Calculated properties

r2SCAN gives BiGaMg2O6 (R3) an electronic permittivity of 4.60, an ionic permittivity of 8.50, a refractive index of 2.14, a birefringence of 0.017, a reflectance below the gap of 0.132 and an electronic polarisability of 14.2 Å³ per formula unit.
r2SCAN+rVV10 gives Ag2MnP2S6 (C2/c) (300 K) a lattice thermal conductivity of 1.1 W/(m K), an isotopically pure lattice thermal conductivity of 1.1 W/(m K), a lattice thermal conductivity in 100 nm grains of 0.90 W/(m K), a lattice thermal diffusivity of 0.65 mm²/s, an isochoric heat capacity of 1.75 MJ/(m³ K) and a heat capacity weighted anharmonic linewidth percent of frequency of 7.2.
r2SCAN predicts that BiO4P (P2_1/m) has a strongest infrared line of 956 cm-1, a strongest infrared line's intensity of 1404 km/mol, a total infrared intensity of 6016 km/mol and a highest polar longitudinal frequency of 1164 cm-1.
r2SCAN+rVV10 predicts that Be2(BO3)(OH)·H2O (P1) has an isochoric specific heat at 298 K of 1.09 J/(g K).
r2SCAN predicts that CuRh2Se4 (Fd-3m) has a nearest neighbours (Cu–Se) of 2.39 Å and a nearest neighbours (Rh–Se) of 2.49 Å.
r2SCAN gives CuIn2S4 (I-4) (at 300 K) (remark: metallic, and in good metals electrons carry most of the heat; the lattice part leaves out scattering by electrons, so may be too high) a lattice thermal conductivity within one 100 nm grain (a) of 2.1 W/(m K), a lattice thermal conductivity within one 100 nm grain (b) of 2.1 W/(m K) and a lattice thermal conductivity within one 100 nm grain (c) of 2.8 W/(m K).
r2SCAN+rVV10 gives Ga2Te5 (C2/m) (300 K) a median speed (heat carriers along the worst direction) of 0.84 km/s and a median lifetime (heat carriers along the worst direction) of 40 ps.
r2SCAN gives Ga3VO7 (R3m) a strongest infrared line of 957 cm-1, a strongest infrared line's intensity of 2740 km/mol, a total infrared intensity of 9323 km/mol and a highest polar longitudinal frequency of 1042 cm-1.